Calculated properties

With PBEsol on rescaled r2SCAN geometries, we obtain for a free-standing (110) slab, 2.83 nm thick, of Al₂Cu [I4/mcm] (slab of 27 atomic planes cleaved to leave Al 0.77 Å above the underlying Cu plane on each face, conduction along [11̄1̄] at 300 K) (remark: not checked against measurements) a ballistic conductance per unit width of 32.5 G₀/nm, a specific ballistic conductance Gb/A of 0.889 ×10¹⁵ S/m², a (G_bal/A)/(G_bal/A)_bulk of 0.904 and an electrical conductivity normalized to the bulk value for the same constant relaxation time of 0.772.